DFT results

When Cl at the Σ7 (0001) twist grain boundary in hcp Ru (1.33 nm² per solute atom) is calculated with GGA-PBEsol (remark: only its sign in r2SCAN was checked against measurements), the Rice-Wang strengthening energy per solute atom (positive = strengthening, negative = embrittling), solute left at its as-cleaved site is -3.09 eV.
We ran ωB97M-V/SMD//B3LYP-D4 on the first transition state in the aqueous cleavage of the Si-Si bond of SiH3-SiH3 (a cluster model of silicon) by H2F3⁻ (3 further explicit waters, etchant at 1 mol/L, associative path; at this point: Si-F forms and 2 H transfers) and found that its Wiberg bond index of the Si–Si bond to the leaving group is 0.91, its charge of the central Si in Knizia's intrinsic atomic orbital scheme is 0.55 e, its charge of the departing Si atom in the intrinsic atomic orbital basis is 0.28 e and its Wiberg bond index (WBI) for the incipient Si–F bond is 0.18.
We ran r²SCAN on HSE06 geometries on the vacancy-Cl pair (V_{O}–Cl_{O}) in sapphire (Al2O3) (charge 0, spin 1/2, about C1 symmetry, nucleus: Al with 5 O at 1.86 to 2.05 Å, 2.43 Å from the atom with the most spin) and found that its ²⁷Al nuclear quadrupole coupling constant (NQCC) is -12.9 MHz and its spin density integrated over the atom's Voronoi cell is 0.195 electrons.
When Al(CH3CH(CH2)CH3)3 adsorbed on Al/Ir-terminated IrAl(110) is calculated with r²SCAN+rVV10//rev-vdW-DF2 (remark: the same calculation in rev-vdW-DF2 missed its lab check on binding energies), the harmonic free energy of adsorption at 10 Pa and 200 °C is -0.69 eV, the harmonic free energy of adsorption at 10 Pa and 300 °C is -0.37 eV and the harmonic free energy of adsorption at 10 Pa and 400 °C is -0.06 eV.
We ran PBE0-D3(BJ) on r²SCAN+rVV10 geometries on one HCl molecule in amorphous Si40O40N18C10H14 cell representing SiOCN with 11 at.% H (at one cell's bottleneck, in a ring of 8 Si, 1 C, 2 N and 5 O atoms, centred 2.19 Å from the nearest atom of the undisturbed glass, closest contact H to H 2.09 Å) (remark: not checked against measurements; the glass is a bond-switching model; for the intact gas, which may also react with the glass) and found that its energy barrier for permeation from the gas phase to the highest saddle point on the most favourable path through the glass is 0.45 eV and its diffusion energy barrier ΔE_diff (top of the easiest pathway through the glass, with the lowest-energy site as zero) is 0.96 eV.
When bis(cyclopentadienyl)dimethylhafnium adsorbed on a full inhibitor layer of acetylacetone (enol) (bound by Hacac + NH2* → C5H7O2* + NH3; 3.4 per nm²), less one molecule per cell, on amorphous Si3N4 with surface densities of 4.3 NH2 and 4.3 NH per nm² (1.16 nm² surface unit cell) is calculated with transition-state theory on r²SCAN+rVV10 (remark: not checked against measurements; one patch of a glass that a learned potential made; the slab has a lower form; with estimated vibrations), the Arrhenius activation energy for molecular desorption (250 °C) is 0.70 eV, the log10 of the pre-exponential for desorption of the adsorbed molecule without reaction, in s⁻¹, at 250 °C is 17.8, the base-10 logarithm of the rate constant for desorption of the intact molecule in s⁻¹ at 150 °C is 9.4, the base-10 logarithm of the rate constant for desorption of the intact molecule in s⁻¹ at 250 °C is 11.0 and the base-10 logarithm of the rate constant for desorption of the intact molecule in s⁻¹ at 350 °C is 12.1.
When a C atom (bonded to H, 2 C and Zr; one of 5 alike) of intact adsorbed ZrCp(NMe2)3 on bare MgO(100) (coverage 0.71 per nm²) is calculated with HSE06 ΔSCF on r²SCAN+rVV10 geometries (remark: not checked against measurements; a bond of the surface opens), the core-level C 1s binding-energy shift (relative to C bonded to H, 2 C and Zr in gaseous ZrCp(NMe2)3) is -0.87 eV.
We ran r²SCAN with a full core hole on an O atom (neighbours Ga at 1.88 Å (which has 4 O), In at 2.12 Å (5 O), In at 2.18 Å (5 O); 2.89 Å from the defect) at an O vacancy (charge +2; the missing O was bonded to 3 In; nearest metals In at 2.3 Å, In at 2.4 Å, In at 3.0 Å, Ga at 3.5 Å and In at 3.6 Å) in low-density amorphous InGaZnO4 (5.53 g/cm³) (spectrum broadened by 1 eV, photon energies calibrated using the experimental ZnO peak) (remark: such values missed their lab check; a learned potential made the glass; includes a lasting rearrangement of the glass) and found that its X-ray absorption onset E_onset at the O K edge (0.25 Mb criterion) is 531.12 eV, its normalized first moment of the O K-edge XAS spectrum over 528–548 eV is 538.19 eV, its oxygen K-edge absorption peak energy (1st of 2 peaks) is 533.0 eV and its position of the 2nd of 2 oxygen K-edge absorption peaks is 538.4 eV.
We ran r²SCAN molecular dynamics on the recoil ejection of SiH from the surface of H-terminated Si0.5Ge0.5(100)-(2×1) (one H per dimer atom) (SiH with 3 Si-Ge bonds to the surface given 8.318 eV of translational energy straight out along the normal, its Si starting 1.47 Å under the highest atom, single run in a 1.22 nm² cell at 0 K) and found that its Δz of SiH at 86.1 fs is 3.53 Å, its Δz of SiH at 107.34 fs is 4.00 Å and its Δz of SiH at 138.43 fs is 4.52 Å.
When the reaction TiCpCl3* → Ti(cyclo[CCHCHCHCH])Cl3* + H* on Si-terminated C54-TiSi2(111) precovered with 8.8 Cl per nm² (1.36 nm² surface supercell) is calculated with rev-vdW-DF2 (remark: this method missed its lab check on clean surfaces' barriers; the barrier may be too high, as the path starts above the reactants' lowest state; the surface itself rearranges; counts from the reactant's rearranged layer; the top may be too high, as its layer is in a higher form than the reactant's; the search may have missed a lower arrangement of the layer; may include a further rebuilding of the surface), the apparent activation barrier, referenced to the gas-phase reactant is 1.89 eV and the transition-state destabilization relative to the clean surface, both energies referenced to the gas (positive = less stable) is 1.53 eV.
We ran r²SCAN+rVV10 on H2S on AlN(10-10) with full OH coverage of the top Al atoms and full H coverage of the top N atoms (one per atom) (intact molecule, surface coverage 1.08 nm^-2) (remark: the surface is metastable, as it has a lower form) and found that its shortest S-H···O hydrogen bond length, from adsorbate H to acceptor O is 1.98 Å and its maximum adsorption-induced S–H bond length change is 0.020 Å.
We ran r²SCAN on r²SCAN+rVV10 geometries on wurtzite AlN with Sc on an Al site and O on an N site, paired, at the 180° domain wall on (10-10) (zigzag inversion domain wall IDB*, charge +1, defect on sites (0.333, 0.667, 0) and (-0.333, 0.333, 0) of the non-polar prototype cell, one defect in every 185 Å² of wall plane, wall held planar throughout its motion) (remark: not checked against measurements) and found that its pristine-wall migration barrier for the same area of wall is 6.017 eV.
When Cl substituting for Si at the Σ5 (310)[001] symmetric tilt grain boundary in fluorite CoSi2 (1.12 at/nm² of solute) is calculated with r²SCAN + Landauer transport (remark: this method missed its lab check on pure metals' clean boundaries; a lower structure may exist; may not be converged), the RA_doped − RA_clean is 0.42 fΩ m², the area-normalized resistance is 2.77 fΩ m², the mean electron reflection probability is 68.8 % and the Landauer–Büttiker conductance per unit area is 0.2482 ×10¹⁵ S/m².
We ran HSE06 on r²SCAN geometries on an O atom (bonded to 1 In, 2 Ga and 1 Zn at 1.91 to 2.21 Å) in a-In–Ga–Zn–O with cation ratio In:Ga:Zn = 1:2:1 (quenched structure 1, no defects) (remark: such values missed their lab check; a learned potential made the glass) and found that its oxygen-17 quadrupolar coupling C_Q is 2.97 MHz.
When the vacancy-B pair (V_{O}–B_{Si}) in alpha-quartz O2Si [P3_221, No. 154] (charge +1, atom: B with 3 O at 1.35 to 1.37 Å, part of the defect) is calculated with r²SCAN ΔSCF (remark: such values missed their lab check, which had only other elements), the final-state relaxation contribution to the B 1s BE shift (reference: B on the Si sublattice at charge -1) is 0.14 eV.
We ran rev-vdW-DF2 on the reaction cyclo[CH(Si)CHCHCHCH]* → (Cp)* + Si* on Si-terminated Mo3Si(110) (remark: not checked against measurements) and found that its surface reaction energy ΔE, each adsorbate in its own cell is -0.42 eV.